Computed values

compound  symmetry  system  method  remark  result
TiRu3  Pm-3m  -  PBEsol+DMFT  -  largest long-lived d-shell local moment in the paramagnetic state 0.157 Bohr magnetons; largest equal-time local magnetic moment of any d shell 1.562 Bohr magnetons; quasiparticle mass enhancement 1.225
Heusler Co2FeSi  -  -  PBEsol+DMFT  -  largest long-lived d-shell local moment in the paramagnetic state 2.518 Bohr magnetons; largest equal-time local magnetic moment of any d shell 2.723 Bohr magnetons
Pt1 Rh1 V2  Cmmm, orthorhombic  -  PBEsol+DMFT  -  largest long-lived d-shell local moment in the paramagnetic state 0.349 Bohr magnetons; largest equal-time local magnetic moment of any d shell 1.930 Bohr magnetons; quasiparticle mass enhancement 1.355
Cr1 Cu2 Se4  C2, monoclinic  -  PBEsol+DMFT  -  largest long-lived d-shell local moment in the paramagnetic state 0.342 Bohr magnetons; largest equal-time local magnetic moment of any d shell 2.010 Bohr magnetons; quasiparticle mass enhancement 1.185
Fe6CN2  P-31m  -  PBEsol+DMFT  -  largest long-lived d-shell local moment in the paramagnetic state 0.994 Bohr magnetons; largest equal-time local magnetic moment of any d shell 2.032 Bohr magnetons; quasiparticle mass enhancement 2.493
Co1 Ni1 Sb4 V2  P-3m1, trigonal  +1.5% biaxial strain in the (0001) plane, other dimensions held  PBEsol+DMFT  -  largest long-lived d-shell local moment in the paramagnetic state 0.866 Bohr magnetons; largest equal-time local magnetic moment of any d shell 2.192 Bohr magnetons; quasiparticle mass enhancement 1.653
Al3 Co3 Ta2  P4mm, tetragonal  -  PBEsol+DMFT  -  largest long-lived d-shell local moment in the paramagnetic state 0.207 Bohr magnetons; largest equal-time local magnetic moment of any d shell 1.455 Bohr magnetons; quasiparticle mass enhancement 1.301
Ni4Sn  R-3m  on the lattice of Cu4Sn  PBEsol+DMFT  -  largest long-lived d-shell local moment in the paramagnetic state 0.670 Bohr magnetons; largest equal-time local magnetic moment of any d shell 1.058 Bohr magnetons; quasiparticle mass enhancement 3.537
Fe5 Ga2 Mn1  I4/mmm, tetragonal  -  PBEsol+DMFT  -  largest long-lived d-shell local moment in the paramagnetic state 2.465 Bohr magnetons; largest equal-time local magnetic moment of any d shell 2.928 Bohr magnetons
Mg1 Mn1 Rh2  Fm-3m, cubic  -  PBEsol+DMFT  not the ground state  largest long-lived d-shell local moment in the paramagnetic state 3.810 Bohr magnetons; largest equal-time local magnetic moment of any d shell 3.939 Bohr magnetons
Fe1 In1 Ir2  Pm-3m, cubic  -  PBEsol+DMFT  -  largest long-lived d-shell local moment in the paramagnetic state 2.896 Bohr magnetons; largest equal-time local magnetic moment of any d shell 3.060 Bohr magnetons
Ba2 Ni1 Pt1 S6  Fm-3m, cubic  at 1 GPa  PBEsol+DMFT  -  largest long-lived d-shell local moment in the paramagnetic state 0.108 Bohr magnetons; largest equal-time local magnetic moment of any d shell 1.056 Bohr magnetons; quasiparticle mass enhancement 1.042
Cd1 Fe6 Ga1  P4/mmm, tetragonal  on the lattice of Fe6GaIn  PBEsol+DMFT  -  largest long-lived d-shell local moment in the paramagnetic state 2.211 Bohr magnetons; largest equal-time local magnetic moment of any d shell 2.537 Bohr magnetons
Fe1 Ir3  Pm-3m, cubic  +1.6% uniaxial strain along [001], other dimensions held  PBEsol+DMFT  -  largest long-lived d-shell local moment in the paramagnetic state 0.946 Bohr magnetons; largest equal-time local magnetic moment of any d shell 2.088 Bohr magnetons; quasiparticle mass enhancement 1.471
D019 Mn3Ge  -  -  PBEsol+DMFT  -  largest long-lived d-shell local moment in the paramagnetic state 3.104 Bohr magnetons; largest equal-time local magnetic moment of any d shell 3.380 Bohr magnetons
Au1 Nb2  I4/mcm, tetragonal  -  PBEsol+DMFT  -  largest long-lived d-shell local moment in the paramagnetic state 0.125 Bohr magnetons; largest equal-time local magnetic moment of any d shell 1.772 Bohr magnetons; quasiparticle mass enhancement 1.134
Hf2 S5 Se1 V1  Cm, monoclinic  -  PBEsol+DMFT  -  largest long-lived d-shell local moment in the paramagnetic state 1.111 Bohr magnetons; largest equal-time local magnetic moment of any d shell 1.952 Bohr magnetons; quasiparticle mass enhancement 2.042
C14H20CuF12N2O2  P2/c, monoclinic  at 1.5 GPa  PBEsol+DMFT  -  largest long-lived d-shell local moment in the paramagnetic state 0.760 Bohr magnetons; largest equal-time local magnetic moment of any d shell 0.889 Bohr magnetons
Cu3 Mo1 Ti4  P4/mmm, tetragonal  -1.6% uniaxial strain along [100]  PBEsol+DMFT  -  largest long-lived d-shell local moment in the paramagnetic state 0.612 Bohr magnetons; largest equal-time local magnetic moment of any d shell 1.752 Bohr magnetons; quasiparticle mass enhancement 1.447
Fe4ZnGa3  R-3m  -1.6% uniaxial strain along [1-100]  PBEsol+DMFT  -  largest long-lived d-shell local moment in the paramagnetic state 1.043 Bohr magnetons; largest equal-time local magnetic moment of any d shell 1.930 Bohr magnetons; quasiparticle mass enhancement 2.191
O6 Ru2 Sr1  P-31m, trigonal  -  PBEsol+DMFT  -  largest long-lived d-shell local moment in the paramagnetic state 0.824 Bohr magnetons; largest equal-time local magnetic moment of any d shell 1.868 Bohr magnetons; quasiparticle mass enhancement 1.968
Al1 Co3 Ti2  P4/mmm, tetragonal  -2.25% biaxial strain in the (001) plane  PBEsol+DMFT  -  largest long-lived d-shell local moment in the paramagnetic state 0.459 Bohr magnetons; largest equal-time local magnetic moment of any d shell 1.609 Bohr magnetons; quasiparticle mass enhancement 1.530
Co1 Cu2 I4  Fmm2, orthorhombic  +1.5% biaxial strain in the (001) plane  PBEsol+DMFT  -  largest long-lived d-shell local moment in the paramagnetic state 2.904 Bohr magnetons; largest equal-time local magnetic moment of any d shell 2.926 Bohr magnetons
O8 Pd3  R-3, rhombohedral  on the lattice of Ni3O8  PBEsol+DMFT  -  largest long-lived d-shell local moment in the paramagnetic state 0.310 Bohr magnetons; largest equal-time local magnetic moment of any d shell 1.166 Bohr magnetons; quasiparticle mass enhancement 1.626